Simulation summary

chrysoberyl (BeAl₂O₄) / r²SCAN / energy given off on taking up solid Ni 0.00 eV per Ni atom / mass that the first step takes up as Ni 0.0 %
WC (R3m) / r²SCAN (remark: the crystal is unstable) / energy given off on taking up solid Ni 0.04 eV per Ni atom